CsTe4 [P21/c]
functional: r2SCAN+rVV10 shifted to the HSE06 gap
calculated offset of the absorption onset above the band gap: 0.19 eV
direct absorption edge (α = 10 μm⁻¹): 1.30 eV
direct optical absorption coefficient α at λ = 589 nm: 34 per μm
theoretical maximum power conversion efficiency of a 0.5 μm thick solar cell from direct absorption: 26.6 %